Computed values

Q: What does DFT (r2SCAN) give for BeCdSe2 (Cm) (at 1.5 GPa)?
A: The largest Cd–ligand distance in the first coordination shell is 2.625 angstrom and the change in cell volume is -2.271 %.